DFT results

Crystal & System & Method & Remark & ΔE_vac (adsorbate-covered minus adsorbate-free surface) [eV] \\
\hline
fluorinated wurtzite ZnO(10-10) with 11.9 F per nm² & reacted SiMe3Cl (split into C3H9Si (on F) and Cl (on Zn)), adsorbed at a surface density of 0.75 × 10¹⁴ per cm² & r2SCAN on r2SCAN+rVV10 geometries & the surface is metastable, as it has a lower form; other products may be lower & -0.69 \\
hydroxylated monoclinic ZrO2 (-111) facet with 4.5 μ-OH groups per nm² & intact adsorbed MoOCl4, adsorbed at a surface density of 0.75 × 10¹⁴ per cm² & r2SCAN on r2SCAN+rVV10 geometries & a bond of the surface opens & 1.15 \\
bare (111) face of Cu2O & reacted AlMe3 (split into CH3Al (on O), CH3 (on O) and CH3CuO (with CuO from the slab, with no bond to the surface)), adsorbed at a surface density of 0.81 × 10¹⁴ per cm² & r2SCAN on r2SCAN+rVV10 geometries & another termination may be more stable; the surface is metastable, as it has a lower form; includes a rearrangement of the slab; other products may be lower & -0.59 \\
hydroxylated α-Al2O3(0001), with 15.3 bridging OH per nm² & intact adsorbed Ga(NMe2)3, coverage 0.73 per nm² & r2SCAN on r2SCAN+rVV10 geometries & - & 0.29 \\
bare (110) face of GaAs & intact adsorbed NH3, adsorbed at a surface density of 0.74 × 10¹⁴ per cm² & r2SCAN on r2SCAN+rVV10 geometries & - & -0.52 \\
α-cristobalite SiO2(101) with 2.4 OSiMe3 and 2.4 OH per nm² & intact adsorbed H2O, coverage 0.61 per nm² & r2SCAN on r2SCAN+rVV10 geometries & one of several forms of this termination & 0.02 \\
a-InGaZnO4 (6.9 OH/nm²) & intact adsorbed Mo(CO)6, adsorbed at a surface density of 0.86 × 10¹⁴ per cm² & r2SCAN on r2SCAN+rVV10 geometries & one small patch, and a learned potential made the glass; the surface is metastable, as it has a lower form & 0.19 \\
(111) facet of In2O3 in the bixbyite structure, hydroxylated to 3.4 bridging OH per nm² & adsorbed product of the step O-H* + GaEt3 → O-GaEt2* + C2H6, adsorbed at a surface density of 0.56 × 10¹⁴ per cm² & r2SCAN on r2SCAN+rVV10 geometries & the product may have lower forms & 0.39 \\
(10-10)-oriented β-Si3N4 with surface concentrations of 4.5 × 10¹⁴ NH2/cm² and 4.5 × 10¹⁴ NH/cm² & adsorbed product of the step NH2* + H2S → SH* + NH3, adsorbed at a surface density of 0.76 × 10¹⁴ per cm² & r2SCAN on r2SCAN+rVV10 geometries & the product may have lower forms & 0.32 \\